Calculated properties

compound & symmetry & theory & K$_0$ [GPa] \\
\hline
Rb$_2$SnTe$_5$ & I4/mcm, #140 & r2SCAN+rVV10 & 20 \\
MgMn$_4$Si$_8$O$_{22}$ & P1, #1 & r2SCAN+U & 75 \\
AgSn$_2$Sb$_3$ & Cc, #9 & r2SCAN+rVV10 & 47 \\
BaIr2BP & I4mm & DFT-r2SCAN & 109 \\